Simulation summary

r²SCAN+rVV10 run on Al monomer on Ta(110) finished: d_min(adatom–Ta) at the lowest-energy adsorption site = 2.62 angstrom, adatom height at the lowest-energy site, relative to the outermost atom of the clean surface = 1.88 angstrom, Bader charge q in the most favorable site = 0.15 e, abs(m_s) of the adatom from Hirshfeld partitioning, lowest-energy adsorption site = 0.00 μ_B
transition-state theory on optB88-vdW//r²SCAN+rVV10 run on clean TiN(100), reaction MoCl5 → MoCl4* + Cl* at a full inhibitor layer of pyrrole (bound by pyrrole → C4H4N* + ½ H2; 3.9 per nm²), less one molecule per cell,, 1.78 nm² cell, gas at 10 Pa (remark: not checked against measurements; from a constrained structure, not a true saddle; the inhibitors move aside, over an unknown barrier; with estimated vibrations) finished: log10 of the rate constant of the reverse reaction in s⁻¹ at 400 °C = 10.5, log10 of the forward turnover frequency in s⁻¹ at 400 °C, neglecting the reverse reaction = 4.1
r²SCAN+rVV10 run on MeOH adsorbed on bare hexagonal La2O3(0001), coverage 0.83 per nm², reacted: split into CH3O (on La) and H (on La and O), 1 O-H bond opened (remark: other products may be lower) finished: energy of reactive adsorption from the gas phase, negative for exothermic adsorption = -0.95 eV
r²SCAN+rVV10 run on one Ar atom on freestanding O-doped porous graphene (one C₆ ring removed, O substituting for the 6 rim atoms) (remark: r2SCAN+rVV10 missed its lab check on the few such cases measured) finished: energy at the top of the permeation barrier, measured from the gas-phase level = 0.33 eV, E_ad at the equilibrium physisorption distance (negative means bound) = -0.124 eV, ΔE‡ for passage through the sheet from the physisorption well = 0.45 eV
rev-vdW-DF2//r²SCAN+rVV10 run on H2O adsorbed on amorphous HfO2 with 6.7 F per nm², coverage 0.84 per nm², intact (remark: not checked against measurements; one small patch, and a learned potential made the glass; the surface is metastable, as it has a lower form; a bond of the surface opens) finished: adsorbate binding energy E_b (more negative = stronger binding) = -1.19 eV
HSE06-D3//r²SCAN+rVV10 run on BMe3 adsorbed on a free monolayer of MoS2, coverage 0.72 per nm², intact (remark: not checked against measurements) finished: adsorbate binding energy E_b (more negative = stronger binding) = -0.51 eV
rev-vdW-DF2 run on elementary step AlCl* → Al* + Cl* on the Al-terminated (110) surface of Al3Ta (remark: this method missed its lab check; the saddle is mainly another motion than the bond's breaking) finished: forward activation barrier from the adsorbed reactant = 0.15 eV, E_a,app (from the gas-phase reactant) = -1.33 eV
ωB97M-V//ωB97X-D3(BJ) run on gas-phase dissociation AlCl3(thf)⁺ → AlCl3 + THF⁺, thf: tetrahydrofuran (remark: not checked against measurements) finished: dissociation energy D_0 = 0.89 eV
LAK on r²SCAN geometries run on hexagonal GaN (P63mc) in which S substitutes for 2.08% of the N (dopant concentration 9.2×10²⁰ cm⁻³), periodic array of neutral dopants, at the undoped r2SCAN lattice, no spin-orbit coupling (remark: the same calculation in HSE06 missed its lab check) finished: ε_F − ε_v = 3.843 eV, optical band gap widening = 1.299 eV, electron optical effective mass = 0.423 mₑ, ħω_p = 1.73 eV
transition-state theory on HSE06//r²SCAN+rVV10 run on single Au adatom on bare α-quartz SiO2(0001), closed by siloxane bridges (remark: the same calculation in r2SCAN+rVV10 missed its lab check on barriers; the prefactor is assumed, and may be tenfold off; only a scale, as the barrier is under 3 kT) finished: hopping rate per path in the second easiest direction at 25 °C = 5.5e+12 s⁻¹, hopping rate per path in the second easiest direction at 100 °C = 7.1e+12 s⁻¹, hopping rate per path in the second easiest direction at 250 °C = 1e+13 s⁻¹, hopping rate per path in the second easiest direction at 400 °C = 1.3e+13 s⁻¹
TASK on r²SCAN geometries run on Ge (Fd-3m) with Sb on 0.463% of the Ge sites (2.0×10²⁰ cm⁻³), periodic array of neutral dopants, at the undoped r2SCAN lattice, no spin-orbit coupling, conduction band edge taken at L (remark: the same calculation in HSE06 missed its lab check; the band edge that is followed isn't the host's outermost in this method) finished: calculated bandgap shift of the undoped host with the same number of added electrons and a uniform compensating background = -0.004 eV
PBEsol on HSE06 geometries run on β-Si3N4, oxygen dopant on a nitrogen site neighboring a germanium dopant on a silicon site (ON–GeSi), charge 0, spin 1/2, on the N site with 3 Si at a mean 1.73 Å, about Cs symmetry, nucleus: Si with 4 N at 1.71 to 1.76 Å, 2.78 Å from the atom with the most spin, mean of 2 alike (remark: this charge is never the stable one; the isotropic part lacks core polarization) finished: ²⁹Si a_iso = -1.69 MHz, ²⁹Si anisotropic HFCC A_aniso (A∥ = A_iso + 2A_aniso) = -1.12 MHz
optB88-vdW//rev-vdW-DF2 run on *SiHCl3 → *SiCl3 + *H on the Co/Si-terminated CoSi(100) facet (remark: the same calculation in rev-vdW-DF2 missed its lab check; a pose with a barely broken bond is lower; it probably has a faster way to split; an earlier saddle may be higher; further bonds break past the saddle) finished: forward activation barrier from the adsorbed reactant = 0.15 eV
r²SCAN+rVV10 run on Cl substituting for Sc at the coincidence interface of Al3Sc(111) with two sheets of graphene, most stable site, one solute atom per 0.87 nm², matched at 3:16 surface cells, rotated by 30°, graphene strained by 1.8% and 1.8% (remark: an idealized interface, with no sites tried inside the graphene) finished: r_min(Cl–Al) measured from the solute = 2.32 angstrom, r_min(Cl–C) measured from the solute = 2.95 angstrom, Bader charge on the Cl solute atom = -0.97 e, Voronoi atomic volume of segregated Cl = 24.0 Å^3
HSE06 on r²SCAN geometries run on InGaZnO4 (R3m) with W on 11.1% of the Zn sites (1.4×10²¹ cm⁻³), crystal with Ga and Zn in separate layers, periodic array of neutral dopants, at the undoped r2SCAN lattice, site symmetry m, no spin-orbit coupling (remark: not checked against measurements) finished: supercell magnetic moment per dopant atom = 2.01 μ_B, W local moment = 1.53 μ_B, moment carried by the atoms neighbouring tungsten = 0.11 μ_B
ωB97X-D3(BJ) run on gaseous YCl2I⁻, doublet, anion of: dichloroiodoyttrium finished: harmonic wavenumber of normal mode 1 of 6 in order of increasing frequency = 42 cm⁻¹, harmonic wavenumber of normal mode 2 of 6 in order of increasing frequency = 54 cm⁻¹, harmonic wavenumber of normal mode 3 of 6 in order of increasing frequency = 69 cm⁻¹, harmonic wavenumber of normal mode 4 of 6 in order of increasing frequency = 186 cm⁻¹, harmonic wavenumber of normal mode 5 of 6 in order of increasing frequency = 311 cm⁻¹, harmonic wavenumber of normal mode 6 of 6 in order of increasing frequency = 330 cm⁻¹
binary-encounter-Bethe (BEB) theory on Hartree-Fock orbitals with an ωB97M-V threshold run on gaseous SiH3O, name: siloxy radical (remark: not checked against measurements) finished: total electron-impact ionization cross section at 100 eV = 5.03 Å², total electron-impact ionization cross section at 200 eV = 4.03 Å², total electron-impact ionization cross section at 500 eV = 2.38 Å², total electron-impact ionization cross section at 1000 eV = 1.45 Å²
ωB97M-V//PBE0-D3(BJ) run on the gas-phase reaction Hf(NMe2)3(OMe) → HfH(NMe2)3 + HCHO (remark: not checked against measurements; the saddle lies below the separated products) finished: one-step enthalpic barrier at 298 K = 233.5 kJ/mol, one-step Gibbs energy of the transition state relative to the reactants at 298 K and 1 bar = 238 kJ/mol, one-step Gibbs energy of the transition state relative to the reactants at 500 K and 1 bar = 239 kJ/mol, one-step Gibbs energy of the transition state relative to the reactants at 700 K and 1 bar = 238 kJ/mol
B2GP-PLYP-D3(BJ)//ωB97X-D3(BJ) run on gas-phase ion-pair formation e⁻ + MgH(tBu) → MgH⁻ + tBu⁺ + e⁻ (remark: not checked against measurements) finished: thermochemical threshold E_th(0 K) = 8.02 eV
r²SCAN run on missing O atom with 2 H atoms added, near the boundary of amorphous Al2O3 on amorphous InGaZn4O7, 0.4 Å into the amorphous Al2O3 from interface 2 (remark: one site in one model; a nearby site is lower; a lower state of another sort isn't counted; includes a wider rearrangement of the stack; an unsure charge correction; a lower structure may be missing; the passivant doesn't stay bonded at the defect; not checked against measurements) finished: H binding energy, positive when bound, referenced to 2 separate H_i 4.5 Å into a-Al2O3, E_F at the VBM of a-InGaZn4O7 = -1.63 eV, E_bind (>0 if bound) with respect to 2 separate H_i at 4.5 Å inside a-Al2O3, E_F at the a-InGaZn4O7 mid-gap = -1.63 eV, binding energy (positive if bound) relative to 2 separate atoms of interstitial H 4.5 Å into the amorphous Al2O3, Fermi level at the CBM of amorphous InGaZn4O7 = -1.63 eV
scalar-relativistic LDA run on Pd + Cs system (two neutral atoms in free space), lowest electronic state found, spin-unrestricted (remark: unlike r2SCAN's) finished: number of spin-up minus spin-down electrons with the atoms 0.8 Å apart = 1
CCSD(T)//PBE0-D3(BJ) run on the gas-phase reaction Co(MeCp)(C2H4)2 + H2 → CoH(C2H4)2 + MeCpH (remark: not checked against measurements; a ground state's spin is unsure; a large T1 diagnostic) finished: enthalpy change of the reaction at 298 K = 232.9 kJ/mol
r²SCAN on HSE06 geometries run on diamond cubic Si, substitutional rhodium (RhSi), charge 0, spin 1/2, about C3v symmetry, nucleus: Si with 1 Rh at 2.34 Å and 3 Si at 2.34 Å, with the most spin (remark: sensitive to the k-mesh) finished: ∫(ρ↑ − ρ↓) dV over the atom's Voronoi cell = 0.228 electrons
scalar-relativistic ωB97M-V run on an isolated pair of neutral Sb and Ta atoms, lowest electronic state found, spin-unrestricted (remark: unlike r2SCAN's) finished: number of spin-up minus spin-down electrons with the atoms 1.1 Å apart = 0.00, number of spin-up minus spin-down electrons with the atoms 2 Å apart = 0.00, number of spin-up minus spin-down electrons with the atoms 2.2 Å apart = 0.00
PBE0-D3(BJ) run on the gas-phase reaction Sn(NMe2)4 → SnH(NMe2)3 + MeN=CH2 finished: absolute value of the TS imaginary frequency = 740 cm⁻¹, breaking C-H bond length in the transition state = 1.804 angstrom, breaking Sn-N bond length in the transition state = 2.267 angstrom, internuclear distance of the partially formed Sn-H bond in the activated complex = 1.971 angstrom
scalar-relativistic r²SCAN run on an isolated pair of neutral Ge and Mo atoms, lowest electronic state found, spin-unrestricted finished: number of spin-up minus spin-down electrons with the atoms 0.7 Å apart = 0.00, number of spin-up minus spin-down electrons with the atoms 0.8 Å apart = 0.00, number of spin-up minus spin-down electrons with the atoms 0.9 Å apart = 0.00, number of spin-up minus spin-down electrons with the atoms 1 Å apart = 0.00, number of spin-up minus spin-down electrons with the atoms 1.1 Å apart = 0.00, number of spin-up minus spin-down electrons with the atoms 1.2 Å apart = 2
dielectric-dependent range-separated hybrid r²SCAN run on free-standing hexagonal BN monolayer with one N atom replaced by Pd (remark: such values missed their lab check) finished: (1+/0) thermodynamic transition level above the valence band edge = 3.59 eV, absolute (+1/0) transition level (vacuum level = 0) = -4.25 eV, (0/1-) thermodynamic transition level above the valence band edge = 6.35 eV, absolute (0/-1) transition level (vacuum level = 0) = -1.50 eV
RPBE + defect scattering theory run on intermetallic RhAl in Pm-3m, off-center C on Al's site (remark: not checked against measurements; it's magnetic in only some functionals) finished: residual resistivity per atomic percent in the dilute limit = 17.0 μΩ cm per at.%
HSE06 on r²SCAN geometries run on amorphous 1:2:1 indium-gallium-zinc oxide, In atom (neighbours O at 2.07, 2.11, 2.13, 2.17 and 2.23 Å; nearest metal Ga at 3.09 Å; 5.04 Å from the defect) at an O vacancy holding one H (charge 0; as H on metal; the missing O was bonded to 3 In and 1 Ga; nearest metals Ga at 2.2 Å, In at 2.4 Å, In at 2.5 Å, In at 2.6 Å and Zn at 3.1 Å) (remark: a learned potential made the glass; it may ionize in a larger cell; this form is never the stable one in HSE06) finished: site-projected s spin magnetisation (PAW sphere) = 0.003 electrons, p spin population ρ_p inside the atom's PAW sphere = 0.000 electrons, on-site d spin population (PAW sphere) = 0.000 electrons
r²SCAN-D4//rev-vdW-DF2 run on Ti(NO3)4(s), molecular crystal, space group P21/c, 4 formula units per primitive cell (remark: the same calculation in rev-vdW-DF2 missed its lab check on differences between like compounds) finished: static energy of sublimation ΔE_sub, phonons and molecular vibrations excluded = 76.2 kJ/mol, ΔH_sub(298 K) = 70.9 kJ/mol, DFT-D4 dispersion term in the electronic sublimation energy = 43.2 kJ/mol
r²SCAN run on low-density a-InGaZnO4 model with ρ = 4.75 g·cm⁻³, In atom (bonded to 5 O; 3.92 Å from the defect) at an O vacancy (charge 0; the missing O was bonded to 1 In, 2 Ga and 1 Zn; nearest metals Ga at 1.6 Å, In at 2.1 Å, Ga at 2.2 Å, Zn at 2.5 Å and Ga at 2.9 Å) (remark: not checked against measurements; a learned potential made the glass; with the core hole its sign may differ) finished: initial-state indium 1s core-electron binding energy minus its mean value in the film without defects = 0.11 eV, change in the atom's initial-state In 1s binding energy on introducing the defect = -0.05 eV
r²SCAN on r²SCAN+rVV10 geometries run on clean (010)-oriented NiSi surface (Pnma convention, b shorter than a and c), F atom (bonded to Si of the surface; one of 2 alike) of reacted F2 (split into 2 × F (on Si)), coverage 0.89 per nm² (remark: the thin slab distorts; the surface is metastable, as it has a lower form; other products may be lower) finished: F Bader charge (ground state) = -0.86 e, Bader charge on F in the core-hole state, including the charge of the hole = -0.08 e, change in adsorbate Bader electron population from the ground state to the core-hole state (overestimates electron transfer) = 0.24